r²SCAN+rVV10 run on clean (0001) surface of cobalt, surface Co atom (bonded to 9 Co, and to Al of the adsorbate; level with the adsorbate-free surface's top heavy atom; one of 3 alike) beside reacted AlMe2Cl (split into CH3Al (on Co), CH3 (on Co) and Cl (on Co)), surface concentration Γ = 1.19 nm⁻² (remark: other products may be lower) finished: smallest bonded Co–Co distance = 2.39 Å, longest Co–Co bond length = 2.51 Å, length of the Co-Al bond to the adsorbed species = 2.41 Å
r²SCAN+rVV10 run on a 2-atom Mo cluster on bare TaC(100), lowest form found, unreacted with the surface (remark: this method missed its lab check) finished: energy gain per atom on clustering of isolated adatoms (positive if clustering is favorable) = 0.89 eV, energy to remove one atom from the cluster as an isolated adatom = 1.79 eV, ΔE per atom relative to bulk metal = 2.09 eV, cluster binding energy per atom with respect to atoms in vacuum (> 0 if bound) = 3.90 eV
DD-r²SCAN run on diamond cubic Si (space group Fd-3m), interstitial C next to interstitial O, net spin 1 μB at charge +1 and 0 μB at charge 0 (remark: such barriers missed their lab check, and real ones can be far lower) finished: classical thermal barrier for electron capture from the 1D configuration-coordinate model, starting charge state +1 = 1.31 eV, Marcus barrier for electron capture in charge state +1 = 1.15 eV, classical barrier for hole capture at charge state 0 (configuration-coordinate diagram) = 0.26 eV, activation barrier for capture of a hole at charge 0, Marcus model = 0.21 eV
LAK on r²SCAN geometries run on amorphous ternary oxide containing indium and gallium in a mole ratio of 3 to 1, O atom (bonded to 2 In and 1 Ga; 3.33 Å from the defect) at an O vacancy (charge 0; the missing O was bonded to 2 In and 2 Ga; nearest metals Ga at 1.8 Å, In at 1.9 Å, Ga at 2.2 Å, In at 2.7 Å and Ga at 3.3 Å) (remark: such values missed their lab check; a learned potential made the glass; it may ionize in a larger cell) finished: ¹⁷O quadrupole coupling C_Q (eQV_zz/h) = 5.43 MHz
RPBE ΔSCF on r²SCAN+rVV10 geometries run on clean (110)-oriented RuAl surface, surface Ru atom (bonded to 6 Al and 4 Ru, and to N of the adsorbate; 0.2 Å above the adsorbate-free surface's top heavy atom) beside reacted Co(CO)3(NO) (split into C2CoNO3 (on Al and Ru) and CO (on Ru)), surface concentration Γ = 1.00 nm⁻² (remark: its lab check passed, but had no case like this; its calibration, in a metal, may not carry over; other products may be lower) finished: binding energy of the Ru 3d5/2 photoemission line (zero at the Fermi level, calibrated using one measured line) = 279.33 eV
ωB97X-D3(BJ) run on the transition state of the gas-phase protolysis Ir(acac)(CO)2 + HCl → IrCl(CO)2 + Hacac, singlet path; Hacac: acetylacetone (enol), acac: acetylacetonate finished: H-O distance (forming bond) = 1.16 Å, MBO(H···O) for the bond being formed = 0.46
HSE06 ΔSCF on r²SCAN+rVV10 geometries run on non-crystalline SiO2 carrying 4.1 Si-CH3 terminations per nm² of surface, N atom (in a molecule with no bond to the surface; bonded to H and 2 C; donating an H bond to O) of intact adsorbed imidazole, surface concentration Γ = 0.69 nm⁻² (remark: not checked against measurements; one small patch, and a learned potential made the glass) finished: core-level N 1s binding-energy shift (relative to N bonded to H and 2 C in gaseous imidazole) = -1.64 eV
RPBE//r²SCAN+rVV10 run on AlOF (amorphous), reaction Al* + 3 F* + 3 Zn(C2H5)2(g) → Al vacancy + Al(C2H5)3(g) + 3 ZnF(C2H5)(g) at a top Al atom (originally bonded to 4 F and 2 O), 1.39 nm² supercell with the surface rebuilt (remark: r2SCAN+rVV10 missed its lab check on which materials etch; one site of one small amorphous model) finished: overall reaction energy, normalized per atom removed = 5.19 eV
rev-vdW-DF2 run on CF3C(O)2CHC(CF3)O adsorbed on Ir(211) finished: minimum bond length from adsorbed-species oxygen to surface iridium = 1.95 Å, minimum bond length from adsorbed-species carbon to surface iridium = 2.12 Å, d_max(O-C) within the adsorbate = 1.41 Å, longest carbon-carbon bond length in the adsorbate = 1.56 Å, d_max(C-F) within the adsorbate = 1.35 Å
ωB97X-D3(BJ) run on gaseous Ir(CO)(NH3)⁺, triplet, cation of: ammine(carbonyl)iridium finished: Hirshfeld partial charge on iridium = 0.45 e, Hirshfeld (stockholder) charge of bound CO = 0.15 e, Hirshfeld charge of the ammine ligand = 0.40 e, Hirshfeld spin population on the Ir atom = 1.96, carbonyl ligand Hirshfeld spin population = 0.02, ammine ligand spin population (Hirshfeld) = 0.02
PBEsol (partly with r²SCAN force constants) + T-matrix and Boltzmann transport run on zinc-blende InAs (space group F-43m), Zr on In's site, charge +1, no free-carrier scattering, 1e20 defects/cm³ (remark: the same calculation in r2SCAN missed its lab check on dopants that give free carriers; the defect's scattering is probably a little low; the host's gap nearly or wholly closes in this functional) finished: defect contribution to the mean phonon scattering rate at 0.5 THz = 0.33 ns⁻¹, defect contribution to the mean phonon scattering rate at 1 THz = 14 ns⁻¹, defect contribution to the mean phonon scattering rate at 1.5 THz = 54 ns⁻¹, defect contribution to the mean phonon scattering rate at 2 THz = 38 ns⁻¹
PBEsol on r²SCAN+rVV10 geometries run on free-standing (101) slab of polar orthorhombic (Pca21) Hf0.5Zr0.5O2 with 8 cation layers, polarization along c, alternating Hf and Zr planes, 3 O replaced by NH per 37 Å² cell on each surface (remark: not checked against measurements; includes the effect of the field from its faces' net charge; it may have no barrier to the lower form; only metastable) finished: surface excess energy per unit area, averaged over the top and bottom surfaces and referenced to the crystal and free NH3 and H2O at 0 K = 3.211 J m-2, relative energy (references: monoclinic P21/c bulk, free NH3 and free H2O, 0 K) = 977.2 meV per cation, E_sub per O replaced by NH (referenced to the clean slab, NH3 consumed, H2O formed, negative if favored) = 1.056 eV